Formula & System & Method & Remark & Soft-mode frequency along the a axis [cm^-1] & Soft phonon frequency for polarization along b [cm^-1] & Frequency of the soft mode polarized along c [cm^-1] & Proportion of the ionic dielectric response along a arising from the soft phonon & Soft-mode fraction of the ionic dielectric constant along b & Proportion of the ionic dielectric response along c arising from the soft phonon \\
\hline
perovskite CaTiO$_3$:Sn (7 Sn_Ti per 8 f.u.) & single SQS, zero stress, space group P$\bar{1}$, pseudocubic axes a ≤ b ≤ c & DFT-PBEsol & the same calculation in r2SCAN+rVV10 missed its lab check & 107 & 199 & 284 & 0.37 & 0.13 & 0.19 \\
rutile TiO$_2$ with 2 Ti replaced by Al and 2 interstitial hydrogen in a supercell of 8 formula units & stress-free P1 cell, most stable atomic arrangement found, axes from the ideal rutile unit cell (a ≤ b) & DFT-PBEsol & the same calculation in r2SCAN+rVV10 missed its lab check; undoped rutile TiO2 comes out much too soft & 152 & 112 & 128 & 0.20 & 0.32 & 0.43 \\
a (110) superlattice of rutile TiO2 and SnO2 & 1 and 3 cation planes in turn, stress-free, space group Pm, the ideal rutile cell's axes a ≤ b & DFT (LDA) & the same calculation in r2SCAN+rVV10 missed its lab check; undoped rutile TiO2 comes out much too soft & 217 & 217 & 73 & 0.16 & 0.16 & 0.47 \\
perovskite polymorph of BaSnO$_3$ & (110) film at -2% biaxial strain, space group Imma, pseudocubic axes a ≤ b & DFT-PBEsol & the same calculation in r2SCAN+rVV10 missed its lab check; functionals give different space groups; r2SCAN+rVV10 missed a lab check of how strain shifts anatase's soft mode & 132 & 132 & 135 & 0.12 & 0.12 & 0.29 \\